First-principles data

SiO2 (amorphous, OH surface density 4.1/nm²), etch step (*O)3SiF + HBr(g) → (*O)2SiBrF + *OH (HBr breaking the Si-O back bond), central Si with r(Si–F) = 1.58 Å and r(Si–O) = 1.60, 1.61, 1.63 Å before reaction, scissile bond 1.63 Å, A_cell = 1.45 nm² | transition-state theory on rev-vdW-DF2//r2SCAN+rVV10 (remark: r2SCAN+rVV10 missed its lab check on barriers; one patch of a glass that a learned potential made; one site of one small amorphous model; the reference surface relaxed to a lower form; the surface is metastable, as it has a lower form) | log10 of the rate of crossing the barrier in s⁻¹ (from the gas at 1 Torr, per free site, 25 °C) -15.0 | log10 of the rate of crossing the barrier in s⁻¹ (from the gas at 1 Torr, per free site, 250 °C) -7.5 | log10 of the rate of crossing the barrier in s⁻¹ (from the gas at 1 Torr, per free site, 600 °C) -3.4 | log10 of the rate constant of crossing the barrier in s⁻¹ (from the adsorbed state, 25 °C) -9.7 | log10 of the rate constant of crossing the barrier in s⁻¹ (from the adsorbed state, 250 °C) -0.5 | log10 of the rate constant of crossing the barrier in s⁻¹ (from the adsorbed state, 600 °C) 4.3